Calculated properties

At the PBEsol level, the Li_Cu defect (site 3 of 3) in AlCu4Sr2Ge3 (C222) (sublattice concentration 1/12) shows a near-Fermi-level density of states (DOS, window half-width ≈ 0.4 eV) of 0.423 states/eV per atom. According to optB86b-vdW, the Te_P defect in Ca5SbP2 (Fmmm) (sublattice concentration 1/8) has a near-Fermi-level density of states (DOS, window half-width ≈ 0.4 eV) of 0.291 states/eV per atom. According to r2SCAN, Al substituting for Fe in V6FeIr (Pm-3) (1 in 4) has a near-Fermi-level density of states (DOS, window half-width ≈ 0.4 eV) of 0.793 states/eV per atom. At the HSE06 level, Ti7BiGa4N4 (P-3m1) (far pair) shows a near-Fermi-level density of states (DOS, window half-width ≈ 0.4 eV) of 0.337 states/eV per atom. At the PBEsol level, the Cu_Ir defect in Al2PtCo2IrMn2 (P-4m2) (sublattice concentration 1/4) shows a near-Fermi-level density of states (DOS, window half-width ≈ 0.4 eV) of 0.466 states/eV per atom, a degree of spin polarisation around E_F of 43.92 %, a cell spin magnetic moment of 35.26 μ_B and a largest local spin magnetic moment μ_spin of 3.174 μ_B. At the HISS level, VNbSb4 (Cm) shows a near-Fermi-level density of states (DOS, window half-width ≈ 0.4 eV) of 0.149 states/eV per atom. At the PBEsol level, Cu substituting for Zn (9-fold site) in Ca3PtZn3 (P-1) (1 in 12) shows a near-Fermi-level density of states (DOS, window half-width ≈ 0.4 eV) of 0.584 states/eV per atom. According to r2SCAN, Ir3Rh3Al8 (Pm) has a near-Fermi-level density of states (DOS, window half-width ≈ 0.4 eV) of 0.386 states/eV per atom and a ΔH_mix relative to Ir3Al4 (R-3m) and Rh3Al4 (R-3m) of 14.17 meV/atom. According to PBEsol, a neutral Au vacancy in Pd5AuIn4 (P4/mmm) (40-atom cell) has a near-Fermi-level density of states (DOS, window half-width ≈ 0.4 eV) of 0.343 states/eV per atom. At the PBEsol+SOC level, Fe6UGe6 (P6/mmm) shows a near-Fermi-level density of states (DOS, window half-width ≈ 0.4 eV) of 1.297 states/eV per atom, a largest local spin magnetic moment μ_spin of 1.405 μ_B and a largest absolute orbital contribution to an atom's magnetic moment of 0.393 μ_B. At the r2SCAN level, the Ga_Zn defect (site 2 of 2) in Zn3Pt4Ta (P4/mmm) (16.7% Ga-doped) shows a near-Fermi-level density of states (DOS, window half-width ≈ 0.4 eV) of 0.332 states/eV per atom. According to r2SCAN+rVV10, a neutral Si-on-Pt antisite (5-fold site) in La2VPt3Si4 (P-4m2) (30-atom cell) has a near-Fermi-level density of states (DOS, window half-width ≈ 0.4 eV) of 0.409 states/eV per atom, a degree of spin polarisation around E_F of 17.53 %, a cell spin magnetic moment of 6.291 μ_B and a largest local spin magnetic moment μ_spin of 2.015 μ_B. According to BEEF-vdW, the Vac_Zn× defect in AlZnY2 (Amm2) (24-atom host supercell) has a near-Fermi-level density of states (DOS, window half-width ≈ 0.4 eV) of 1.101 states/eV per atom. At the PBEsol level, ordered Hf0.5Zr0.5RuCo4 (P-4m2) shows a near-Fermi-level density of states (DOS, window half-width ≈ 0.4 eV) of 1.292 states/eV per atom, a degree of spin polarisation around E_F of -46.12 %, a largest local spin magnetic moment μ_spin of 1.438 μ_B and a ΔH_mix relative to ZrRuCo4 (F-43m) and HfRuCo4 (F-43m) of -0.065 meV/atom. At the HSE06 level, RuCoYGe2 (I-4m2) shows a near-Fermi-level density of states (DOS, window half-width ≈ 0.4 eV) of 0.300 states/eV per atom. At the r2SCAN+SOC level, the Ti_Ta defect (site 1 of 2) in RhTa (Pmma) (sublattice concentration 1/12) shows a near-Fermi-level density of states (DOS, window half-width ≈ 0.4 eV) of 0.815 states/eV per atom.